First-principles data

C diffusion along the coincidence interface of Rh(111) with β-Si3N4(0001), near-coincidence 25:3 cell, rotated through 30°, Si₃N₄ layer under 2% and 2% in-plane strain
functional: GGA-PBEsol
remark: the same calculation in r2SCAN missed its lab check; an idealized interface
E_m of interstitial C along [-101]: 1.69 eV
E_m of interstitial C along [1-21]: 1.69 eV

bulk diffusion of C in fcc Rh
functional: r²SCAN
remark: this method missed its lab check
migration barrier of the interstitial C: 1.61 eV